Cr₂SnV (Fm-3m) by SevenNet-0 (machine-learned potential) => energy of formation 0.1 eV per atom
Ge3Sn (P3m1) by PET-MAD-S 1.6 (machine-learned potential) => energy of formation 0.1 eV per atom
HfN₄Nb₃ (R-3m) by r2SCAN (remark: doubtful: it includes the strain energy of another functional's geometry) => energy of formation -1.4 eV per atom
TmCrC2 (Pnma) by PBE => energy of formation -0.2 eV per atom